Calculated properties

r2SCAN+rVV10 gives Fe(110) on top of SrO-terminated SrTiO3(001) (cubic perovskite structure) an equilibrium interfacial distance d_0 of 2.38 Å. r2SCAN+rVV10 predicts that Zr(0001) on top of YF3(111) (β-YF3 structure) has an equilibrium interfacial distance d_0 of 1.44 Å. r2SCAN+rVV10 predicts that Ru(0001) on top of TiC(110) (rock salt structure) has an equilibrium interfacial distance d_0 of 1.41 Å. r2SCAN+rVV10 gives Ir(001) on LaAlO3(11−20) (rhombohedral perovskite structure) an equilibrium interfacial distance d_0 of 1.60 Å. r2SCAN+rVV10 predicts that W(110) on top of HfO2(001) (baddeleyite structure) has an equilibrium interfacial distance d_0 of 1.47 Å. r2SCAN+rVV10 predicts that Ni(001) on top of ScPO4(100) (zircon structure) has an equilibrium interfacial distance d_0 of 1.73 Å. r2SCAN+rVV10 gives Rh(001) on top of SrO-terminated SrTiO3(001) (cubic perovskite structure) an equilibrium interfacial distance d_0 of 2.34 Å. r2SCAN+rVV10 predicts that Ir(001) on ZrSiO4(101) (zircon structure) has an equilibrium interfacial distance d_0 of 2.08 Å. r2SCAN+rVV10 predicts that TiAl(101) on top of Al2O3(01−12) (corundum structure) has an equilibrium interfacial distance d_0 of 1.82 Å. r2SCAN+rVV10 predicts that Zr(0001) on top of MgF2(110) (rutile structure) has an equilibrium interfacial distance d_0 of 2.04 Å. r2SCAN+rVV10 gives Ru(0001) on top of CaWO4(001) (scheelite structure) an equilibrium interfacial distance d_0 of 1.80 Å. r2SCAN+rVV10 predicts that V(110) on top of ZrO2(100) (polar orthorhombic hafnia structure) has an equilibrium interfacial distance d_0 of 1.29 Å.